r2SCAN+rVV10 on rev-vdW-DF2 geometries predicts that an ordered monolayer of the alcohol C8H18O (R-OH → RO* + H*, R = octyl, H* on a surface anion) on bare monoclinic HfO2(-111) (4.58 molecules per nm², 2 per cell) (remark: not checked against measurements; protons moved, so the layer isn't quite the equation's product) has an energy of reaction per attached molecule starting from the unfunctionalised substrate and the gas (negative if downhill) of -2.11 eV.
rev-vdW-DF2 predicts that NH2NH on Mo(110) with preadsorbed ethylbenzene (1.7 molecules/nm²) (1.75 nm² cell, PhEt: ethylbenzene) (remark: the search may have missed a lower arrangement of the layer) has a closest N(ads)–Mo(surf) contact of 2.17 Å, a d(N–H) in the adsorbate of 1.03 Å and a N–N bond length in the adsorbate of 1.46 Å.
r2SCAN+rVV10 predicts that the etch step (*C)3SiH + F2(g) → (*C)2SiHF + *CF (F2 breaking the Si-C back bond) on 4H-SiC(0001), with one H on each top Si atom (0.98 nm² cell) (remark: not checked against measurements; a ligand bridges two atoms, which the equation doesn't show; on the hexagonally stacked one of this polytype's two terraces) has a reaction energy ΔE_r (product relative to isolated reactants) of -2.16 eV.
DFT-LDA gives perovskite SrTiO3 with 1 La for Sr and 1 Al for Ti in 4 formula units (lowest arrangement found, (001) film at +3% biaxial strain, space group P1, pseudocubic axes a ≤ b) (remark: the same calculation in r2SCAN+rVV10 missed its lab check; for one orientation of the dopants; the cell is polar, so this may be a frozen ferroelectric's response; r2SCAN+rVV10 missed a lab check of how strain shifts anatase's soft mode; omits the quantum motion that keeps real SrTiO3 non-polar) a frequency of the a-polarised soft phonon of 123 cm⁻¹, an ω_soft (E ∥ b) of 39 cm⁻¹, a soft TO mode frequency for E ∥ c of 138 cm⁻¹, a relative contribution of the soft mode to the lattice dielectric constant along a of 0.34, a soft-mode fraction of the ionic dielectric constant along b of 0.46 and a soft-mode dielectric strength normalised to the sum over all polar phonons (E ∥ c) of 0.11.
rev-vdW-DF2 gives an adlayer of atomic H on Si-terminated TiSi(210) (axes b < c < a) (0.97 nm² cell) a WF at 8.2 per nm² of 4.56 eV, an average net Bader charge on each adsorbate at 8.2 nm^-2 of -0.57 e, a WF at 10.3 per nm² of 4.52 eV, an average net Bader charge on each adsorbate at 10.3 nm^-2 of -0.58 e, a WF at 12.3 per nm² of 4.39 eV and an average net Bader charge on each adsorbate at 12.3 nm^-2 of -0.59 e.
ωB97X-D3(BJ) gives gaseous Si(OCH3)2(OC6H5)(CH2CH2CH3) a permanent dipole moment of 0.93 D.
r2SCAN with HSE06 band edges + a polaron self-interaction correction predicts that zinc incorporated on the aluminum sublattice in wurtzite aluminum nitride (remark: this method missed its lab check on levels) has a zero-phonon line for electron capture in charge state 0 of 4.30 eV, a relaxation energy for electron capture in charge state 0 of 0.53 eV, a mean phonon energy E_ph for capture of an electron by the 0 charge state of 79 meV, a lower bound on the electron–phonon coupling strength (Huang–Rhys S) for electron capture at defect charge 0 of 6.7, a classical electron capture barrier ΔE_b (initial charge 0) of 6.74 eV and an emission linewidth at 300 K for electron capture by the 0 charge state of 0.50 eV.
ωB97M-V//ωB97X-D3(BJ) predicts that gaseous TiO(OH) (name: hydroxooxotitanium) (remark: a ground state's spin is unsure) has a proportion of Ti 3d character in the extra electron's orbital in the optimised anion structure of 84 %, an excess-electron orbital weight outside the occupied free-atom shells (relaxed anion) of 10 % and an rms radius of the added electron's orbital at the anion equilibrium geometry of 1.3 Å.